Computed values

formula & case & method & remark & result \\
\hline
glassy HfSiO$_4$ & reaction Hf-O + H2 → Hf-H + H-O of one molecule with one Hf-O bond, at one 1.94 Å bond picked for a low transition state and for a low product, with the attacked Hf bonded to 7 O, and the leaving O to 2 Hf at an angle of 122° to the bond, with the molecule beside it, before it reacts & r2SCAN+rVV10 & a learned potential made the glass; other bonds change too & atoms-in-molecules (AIM) charge on the Hf undergoing attack 2.64 e; Bader charge on the leaving O atom -1.22 e; AIM charge on the attacking hydrogen atom from the reactant molecule -0.03 e; Bader charge of the transferred hydrogen 0.04 e \\
glassy HfO$_2$ & reaction Hf-O + H2O → Hf-OH + H-O of one molecule with one Hf-O bond, at one 2.08 Å bond picked for a low transition state, with the attacked Hf bonded to 6 O, and the leaving O to 3 Hf at angles of 106° and 147° to the bond, with the molecule beside it, before it reacts & r2SCAN+rVV10 & a learned potential made the glass; other bonds change too & atoms-in-molecules (AIM) charge on the Hf undergoing attack 2.68 e; Bader charge on the leaving O atom -1.31 e; Bader charge q of the O from the incoming molecule -1.33 e; Bader charge of the transferred hydrogen 0.67 e \\